First-principles data

[r2SCAN] MgHf3O (Cmcm, #63): V/N = 17.8 A^3/atom
[r2SCAN] PbBeGeO4 (Cm, #8): calculated density = 6.18 g/cc, formation energy ΔEcp relative to the most competing phases = 19 meV atom⁻¹, cohesive energy per atom = 5.13 eV/atom
[r2SCAN] Li3Au13 (Im-3m), (111) surface: specific surface energy = 0.88 J/m2
[HSE06] Ag3HgBr3 (C2/m, #12): computed minimum direct energy gap = 1.92 eV
[HSE06] CaMgF4 (C2/c): computed band gap = 9.29 eV
[r2SCAN] Co3Ni4 (I4/mmm, #139): E_form = 0.00 eV/atom
[r2SCAN+rVV10] Ta2Cr (I4/mmm, #139): incompressibility = 215 GPa
[PBEsol] ZrCu4Ag (F-43m, #216): net spin moment = 0.00 μ_B/atom
[r2SCAN] Na4Mn5O12 (C2/c, #15): largest site-resolved magnetic moment = 2.53 Bohr magnetons, saturation magnetic polarisation Js = 0.76 T, E(lowest non-FM order) − E(FM) = 1 meV per magnetic atom
[r2SCAN] ScTi2Al5 (I4/mmm), (101) surface: work function φ = 4.17 eV
[r2SCAN] E-phase TiNiSi: E_form = -0.87 eV/atom
[perturbation theory (r2SCAN)] Cu2ZnGeTeS3 (P1, #1), temperature: 600, bands: hse06, carriers: electrons, doping: 19: ε∞ used in AMSET = 9.8
[r2SCAN+rVV10] ordered BeSnAs0.5P1.5 (C2, #5): V/N = 20.3 A^3/atom
[perturbation theory (r2SCAN)] LaGaOSe2 (Pca2_1, #29): ε∞ used in AMSET = 6.3
[r2SCAN] (10-10)-oriented Hf6NiSb2 surface (P-62m, #189), spin polarisation off: specific surface energy = 1.74 J/m2
[r2SCAN+rVV10] Li2HgSnTe4 (I-42m): highest principal lattice thermal conductivity (LTC) at 300 K from an r2SCAN phonon BTE calculation = 1.63 W m⁻¹ K⁻¹
[r2SCAN with the gap of G₀W₀@r2SCAN, with independent particles] weberite-type Y3TaO7 (C222_1, #20), gap: G0W0: maximum principal long-wavelength index of refraction = 1.95, single-oscillator energy E0 = 10.8 eV
[r2SCAN] (310)-oriented Ti6CSe2 surface (C2/m, #12): specific surface energy = 1.41 J/m2
[HSE06] Pb3GeO5 (P2_1, #4): computed minimum direct energy gap = 3.48 eV, calculated density = 7.97 g/cc, formation energy ΔEcp relative to the most competing phases = 4 meV atom⁻¹
[r2SCAN] MnFeGa (P6_3/mmc, #194): R(58.4 nm) from TDDFT = 8.5 %, R(30.4 nm) from TDDFT = 0.35 %, TDDFT absorption depth at 58.4 nm = 13.7 nm, TDDFT absorption depth at 30.4 nm = 24.9 nm
[r2SCAN] TmAgW2O8 (I-4, #82): incompressibility = 103 GPa
[r2SCAN] Hf2CuGa3 (Cm, #8): intermediate principal plasma energy normalized to the largest = 0.82, α_sol (flat surface) = 47 %, visible light transmission (VLT) at 10 nm film thickness = 26 %, plasmonic figure of merit −ε′/ε″ at 633 nm = 0.00, reflectance at 633 nm = 48 %, reflectance difference between polarizations at 633 nm = 5 points
[PBEsol] NiAs-type ScTe: elastic shear modulus = 38 GPa, E = 96 GPa
[r2SCAN] Sr2Pd7ZnP3 (I-4m2): E_form = -0.81 eV/atom